First-principles data

We ran DFT-PBE on the (11-20) surface of Ga3NAs2 (P3m1) (7.5 Å film) and found that its E_surf is 0.25 J/m2.